Q: What does r²SCAN give for monoclinic MnGe7SeTe7 [Cm, monoclinic]?
A: The formation energy is -0.10 eV/atom.

Q: What does PBEsol give for monoclinic In6CN2 [C2/m, monoclinic]?
A: The formation energy is 0.41 eV/atom.

Q: What does PET-OMat-S (machine-learned potential) give for trigonal NiCu3InBi [P3m1, trigonal] (remark: doubtful: it relaxed to a cell whose proportions differ from the given one's by over 8%)?
A: The formation energy is 0.15 eV/atom.

Task: estimate the HSE06 result for tetragonal La2Ga2In2O [I4/mmm, tetragonal].
Answer: formation energy -0.88 eV/atom

Task: estimate the r²SCAN+rVV10 result for Mo2Br7Cl [Cm].
Answer: formation energy -0.92 eV/atom

Task: estimate the rev-vdW-DF2 result for monoclinic TaSn2S3Te2Se [Cm, monoclinic].
Answer: formation energy -0.47 eV/atom

Q: What does PBEsol give for Rh5Co [P-3m1]?
A: The formation energy is 0.03 eV/atom.

Task: estimate the PBEsol result for monoclinic SrTiN2O8 [C2/c, monoclinic].
Answer: formation energy -1.31 eV/atom

Task: estimate the LDA result for monoclinic magnesium orthostannate (Mg2SnO4) [C2/m, monoclinic].
Answer: formation energy -2.62 eV/atom

Task: estimate the vdW-DF2 result for rhombohedral HgCdSTe [R3m, rhombohedral].
Answer: formation energy -0.25 eV/atom

Task: estimate the PBEsol result for NbAg2 [Immm].
Answer: formation energy 0.25 eV/atom

Q: What does PET-OMAD-S (machine-learned potential) give for rhombohedral SrY4Se5 [R-3m, rhombohedral]?
A: The formation energy is -1.90 eV/atom.

Task: estimate the PBEsol result for SrAuS2 [C2/m].
Answer: formation energy -1.10 eV/atom

Q: What does PBEsol give for monoclinic Co7Ni3 [C2/m, monoclinic]?
A: The formation energy is 0.00 eV/atom.

Task: estimate the r²SCAN result for Ta6W5Al [Immm].
Answer: formation energy -0.12 eV/atom

Task: estimate the PBEsol result for rhombohedral Mg2CdZn4O7 [R3m, rhombohedral].
Answer: formation energy -1.74 eV/atom

Q: What does PBEsol give for orthorhombic La3In3Si [Imm2, orthorhombic]?
A: The formation energy is -0.53 eV/atom.

Task: estimate the PBEsol result for monoclinic KNaNpCl6 [Cm, monoclinic].
Answer: formation energy -1.73 eV/atom

Q: What does AM05 give for triclinic CsPH [P1, triclinic]?
A: The formation energy is -0.33 eV/atom.

Q: What does LDA give for Ca8Pt [Fm-3m] (remark: doubtful: it includes the strain energy of another functional's geometry)?
A: The formation energy is -0.23 eV/atom.

Task: estimate the MACE-MPA-0 (machine-learned potential) result for orthorhombic Re3Pd5 [Cmmm, orthorhombic].
Answer: formation energy 0.17 eV/atom

Task: estimate the PBEsol result for Zr2Fe2Cu [C2/c].
Answer: formation energy -0.13 eV/atom

Q: What does PET-OMat-S (machine-learned potential) give for trigonal Cr2Fe [P-3m1, trigonal]?
A: The formation energy is 0.11 eV/atom.

Task: estimate the optB88-vdW result for monoclinic HfPtS2Se2 [Cm, monoclinic] (remark: doubtful: it includes the strain energy of another functional's geometry).
Answer: formation energy -0.94 eV/atom